Computed values

At the PBE0-D3(BJ) level, the gas-phase reaction MoO2 → MoO + O (remark: not checked against measurements) shows a bond dissociation enthalpy at 298 K of 604.7 kJ/mol and a reaction entropy at 298 K and 1 bar of 127 J/(mol K).